Within r²SCAN+rVV10, TiMnCoGe (titanium manganese cobalt germanide) in #216 is found to have a volume of 11.9 Å3/atom.

the Na-Li-Ca-Bi compound Na<sub>2</sub>Li<sub>2</sub>CaBi<sub>2</sub> in #166 was studied in PET-OMAD-S (machine-learned potential), where its bulk modulus equals 24 GPa.

IrCo2Ni in I-4m2 was studied in r²SCAN+rVV10, where its mean density of states in a window of roughly ±0.4 eV centred on E<sub>F</sub> equals 0.782 states/eV per atom, its spin polarization ratio near the Fermi energy equals -43.13 % and its max. atomic spin moment m<sub>s</sub> equals 2.067 Bohr magnetons.

Sn-site Ga (site 1 of 2) in Sn<sub>6</sub>AsTe<sub>3</sub>S<sub>2</sub> in #12 (1 out of 18) was studied in DFT-PBEsol, where its mean density of states in a window of roughly ±0.4 eV centred on E<sub>F</sub> equals 0.361 states/eV per atom.

Within MACE-MPA-0 (machine-learned potential), the (110) surface of Ta3Mn in P4/mmm (4.4 Å film) is found to have a surface energy per unit area of 2.40 J m-2.

Within DFT (LDA), NaAgTeI6 in R3 (remark: doubtful: it includes the strain energy of another functional's geometry) is found to have a ΔE<sub>mix</sub> vs. R-3 Ag<sub>2</sub>TeI<sub>6</sub> and R-3 Na<sub>2</sub>TeI<sub>6</sub> of 3.832 meV atom⁻¹.

Within DFT (r2SCAN), the (10-10) surface of TiTaC2 in P-3m1 (6.3 Å film) is found to have a surface energy per unit area of 3.91 J m-2.

the Ca-Sn-Bi compound CaSn<sub>2</sub>Bi<sub>2</sub> in #63 was studied in DFT-PBEsol (remark: without LO-TO splitting), where its highest phonon wavenumber at q = 0 (without LO–TO splitting) equals 157 cm^-1.

Within DFT-PBEsol, a neutral V-on-Mn antisite in ZrVMn4 in F-43m (24-atom cell) is found to have an average outward movement of the atoms coordinating the defect site of 0.023 Å and a maximum host-atom displacement of 0.031 Å.

Within optB88-vdW, W-site Sc (next to 6 Se) in TaWSSe<sub>3</sub> in #156 (1 out of 6) (remark: doubtful: it includes the strain energy of another functional's geometry) is found to have a substitution energy of -1.15 eV.

Within PBEsol+DMFT, Mo substituting for Hf in HfTiAg2 in P4mm (1 in 8) is found to have a maximum long-time d-shell magnetic moment in the paramagnetic phase of 0.192 Bohr magnetons and a largest instantaneous d-shell moment m<sub>inst</sub> of 1.849 Bohr magnetons.

Within r²SCAN+rVV10, the (11-20) facet of Ni-Ag-Cu compound NiAg<sub>2</sub>Cu<sub>4</sub> in #160 (4.0-Å-thick slab) is found to have a work function of 4.40 eV.

The (100) facet of La-Ni-Sn compound La<sub>2</sub>Ni<sub>2</sub>Sn in #127 (11.2-Å-thick slab) was studied in r²SCAN+rVV10, where its work function equals 2.47 eV.

In the lab, Mg2SiO4 (forsterite, Pnma) shows a band gap of 8.7 eV (300 K, normal-incidence specular reflectance). Within AM05, dimagnesium silicate in #36 is found to have a computed width of the largest electronic gap close to E<sub>F</sub> of 4.912 eV and a computed energy of the lowest unoccupied state relative to the highest occupied state of 4.912 eV.

Al<sub>3</sub>In<sub>2</sub>GaP<sub>4</sub>As<sub>2</sub> in #8 was studied in MVS, where its hole eff. mass (directional harmonic avg.) equals 0.334 mₑ.

AgSn5 in Fmmm was studied in hybrid DFT (HSE06), where its mean density of states in a window of roughly ±0.4 eV centred on E<sub>F</sub> equals 0.375 states/eV per atom.

A neutral Sn-on-Si antisite defect (site 1 of 3) in Sn<sub>2</sub>Si<sub>3</sub> (tin silicide) in #119 (30-atom host supercell) was studied in HISS, where its computed width of the largest electronic gap close to E<sub>F</sub> equals 0.746 eV and its computed energy of the lowest unoccupied state relative to the highest occupied state equals 0.746 eV.

S substituting for O (site 3 of 3) in SrTeO3 in P21/c (1 in 24) was studied in r²SCAN+rVV10, where its substitution energy equals 2.43 eV.

an yttrium disulfide(001) slab in #14 (11.6-Å-thick slab) was studied in DFT (LDA), where its computed direct gap E<sub>g</sub>,dir equals 1.354 eV.

Ta-site Cd in L12 TaRh<sub>3</sub> in #221 (1 out of 8) was studied in OFR2, where its mean density of states in a window of roughly ±0.4 eV centred on E<sub>F</sub> equals 0.700 states/eV per atom.

Within DFT-PBEsol, Ca<sub>4</sub>CuNi<sub>3</sub>Si<sub>8</sub> (calcium copper nickel silicide) in #12 is found to have a polycrystalline longitudinal elastic wave velocity v<sub>l</sub> of 6.377 km/s, a speed of sound (shear waves, polycrystal) of 3.660 km/s and a Debye temperature from elastic constants of 470.1 K.

Within DFT-PBEsol, Na-site Mg in NaSeAsS in #9 (1 out of 8) is found to have a substitution energy of -0.51 eV.

A neutral O vacancy in La<sub>2</sub>NiTiO<sub>6</sub> (lanthanum nickel titanium oxide) in #148 (30-atom cell, chemical potentials of the pure elements) was studied in DFT-PBEsol (remark: not the ground state; doubtful), where its energy of formation equals 4.53 eV.

Within DFT-PBEsol, Cr-site Mn (site 2 of 2) in CrTiTaC<sub>3</sub> (chromium titanium tantalum carbide) in #8 (1 out of 4) (remark: doubtful: the cells may differ in a second way, such as a distortion that only some of them made, so their differences needn't come from the stated change) is found to have a mean density of states in a window of roughly ±0.4 eV centred on E<sub>F</sub> of 0.313 states/eV per atom, a spin polarization ratio near the Fermi energy of 4.82 %, a net spin magnetisation per cell of 3.209 Bohr magnetons and a max. atomic spin moment m<sub>s</sub> of 1.986 Bohr magnetons.

Within DFT (r2SCAN), a neutral Cd vacancy (site 2 of 2) in Mg<sub>3</sub>Cd<sub>2</sub>ZnSe<sub>6</sub> (magnesium cadmium zinc selenide) in #156 (48-atom cell, chemical potentials of the pure elements) is found to have an energy of formation of 3.82 eV.

CaMg<sub>2</sub>S<sub>3</sub> (calcium magnesium sulfide) in #71 was studied in HISS, where its computed direct gap E<sub>g</sub>,dir equals 4.834 eV and its hole eff. mass (directional harmonic avg.) equals 0.541 mₑ.

Within PET-MAD-S 1.6 (machine-learned potential), Sr substituting for Ca (next to 6 Au and 2 Pd) in Ca6PdAu5 in C2/m (1 in 18) is found to have a substitution energy of 0.21 eV.

A neutral Mo vacancy in Nb-Mo-Ru compound Nb<sub>2</sub>MoRu<sub>9</sub> in #123 (48-atom cell, chemical potentials of the pure elements) was studied in DFT (r2SCAN), where its energy of formation equals 3.44 eV.

A neutral Al vacancy in Ti4GaAlN2 in P-6m2 (32-atom cell) was studied in hybrid DFT (HSE06), where its mean density of states in a window of roughly ±0.4 eV centred on E<sub>F</sub> equals 0.364 states/eV per atom.

the W-Cr compound WCr in #129 was studied in MS-PBEl, where its mean density of states in a window of roughly ±0.2 eV centred on E<sub>F</sub> equals 0.508 states/eV per atom and its average band velocity magnitude at E<sub>F</sub> equals 4.068 10⁵ m/s.

Within MACE-MPA-0 (machine-learned potential), a neutral Te vacancy (site 1 of 3) in Cd<sub>2</sub>SeTe in #25 (24-atom cell, chemical potentials of the pure elements) is found to have an energy of formation of 2.40 eV.

Ag substituting for Zr in Zr4Co7Ge6 in Im-3m (1 in 8) was studied in hybrid DFT (HSE06), where its mean density of states in a window of roughly ±0.4 eV centred on E<sub>F</sub> equals 0.225 states/eV per atom.